Simulation summary

## Al substituting for Si at the Σ5 (310)[001] symmetric tilt grain boundary in fluorite NiSi2, one solute atom per 0.92 nm²
r²SCAN results
remark: not checked against measurements
segregation energy at the most stable site, relative to a substitutional site in bulk NiSi₂ (negative = favorable segregation): 0.03 eV

## Ni substituting for Si at the coincidence interface of Si-terminated NiSi2(111) with Ti-terminated TiN(111), substituting on the most compressed Si site, one antisite atom per 0.88 nm², matched at 7:12 surface cells, rotated by 10.9°, TiN strained by -2.8% and -2.8%
r²SCAN results
remark: not checked against measurements; an idealized interface, with no sites tried inside the TiN
segregation energy relative to a substitutional site in bulk NiSi₂ (negative = favorable segregation): 0.44 eV